crystal	space group	case	method	remark	result
Li₂AgBiI₆	R3	-	DFT-r2SCAN	-	D_calc 5.115 g/cm3; average nearest-neighbor distance 2.880 Å; a-axis length 7.622 Å; length of lattice vector c 21.14 Å; average I-site bond length (4 nearest neighbors) 3.155 Å
MgP4O8	P-1	-	DFT-PBEsol	-	Debye temperature from elastic constants 431.8 K
Y₂GeBrCl	C2/m	-	rVV10	-	formation energy per atom -1.70 eV/atom
CdHg₂S₃	Cc	-	Stillinger-Weber (force field)	-	bulk modulus K 66 GPa
Ca₂AuP	Fm3̄m	-	PET-OMAD-S (machine-learned potential)	-	bulk modulus K 58 GPa
SnHfO₃	R3m	-4.5% biaxial (0001) strain at constant perpendicular cell length	DFT-PBEsol	doubtful: two programs disagree under PBEsol	ε_s 33.6
InCuSn	F-43m	-	DFT-HSE06	-	theoretical band gap 0.00 eV
Mg₂CoAl₃	P6₃/mmc	-	PET-OMat-S (machine-learned potential)	-	c44 52.33 GPa; Poisson's ratio (Voigt–Reuss–Hill average) 0.257; longitudinal sound velocity v_l (polycrystalline) 6.815 km s⁻¹; transverse wave speed c_T in a polycrystalline solid 3.900 km s⁻¹; Debye temperature from elastic constants 509.1 K
Nb4MoSi	Cmmm	-	PET-OMat-S (machine-learned potential)	-	bulk modulus K 184 GPa
CrMnCoSi	F4̄3m	-	DFT-HSE06	doubtful: it includes the strain energy of another functional's geometry	formation energy per atom -0.21 eV/atom
ScCo₂B₂	Fddd	-	SevenNet-l3i5 (machine-learned potential)	doubtful: it relaxed to a cell whose proportions differ from the given one's by over 8%; without LO-TO splitting	highest Γ-point phonon frequency 718 cm^-1
tetragonal zircon BiVO₄	I4₁/amd	+2.25% equibiaxial strain in (001)	HISS	-	theoretical band gap 4.62 eV